* Ca3Cu2Mn2As4 in P-3m1, neutral Ca vacancy (12-fold site), 33-atom cell: DFT (PBEsol) density of states within about 0.4 eV of the Fermi energy 0.282 states/eV per atom, total spin moment m_s of the cell 0.000 μB, maximum local spin moment 3.410 μB
* MnCo7 in No. 123: r2SCAN meta-GGA density of states within about 0.4 eV of the Fermi energy 0.703 states/eV per atom, spin polarisation in the vicinity of the Fermi level -60.08 %, maximum local spin moment 3.495 μB
* Fe6GeGa in No. 187: r2SCAN meta-GGA density of states within about 0.4 eV of the Fermi energy 0.546 states/eV per atom, spin polarisation in the vicinity of the Fermi level -29.11 %, maximum local spin moment 2.487 μB
* purple plague (AuAl2) in Fm-3m, Mg substituting for Al, 3.12% Mg: MS-B86bl (remark: doubtful) density of states within about 0.4 eV of the Fermi energy 0.337 states/eV per atom
* FeMnAl2 in No. 123: GAM density of states within about 0.4 eV of the Fermi energy 1.052 states/eV per atom, spin polarisation in the vicinity of the Fermi level -50.41 %, maximum local spin moment 3.203 μB
* LaPd4Zn8 in No. 12, cadmium on the zinc site (14-fold site), 1 in 16: r2SCAN meta-GGA density of states within about 0.4 eV of the Fermi energy 0.441 states/eV per atom
* La2Ni4AuSb3 in No. 115, cadmium on the gold site, 1 in 4: WC density of states within about 0.4 eV of the Fermi energy 0.591 states/eV per atom
* Ta3V4Sn in No. 123, neutral missing tantalum atom (site 3 of 3), 32-atom cell: HSE06 hybrid DFT density of states within about 0.4 eV of the Fermi energy 0.808 states/eV per atom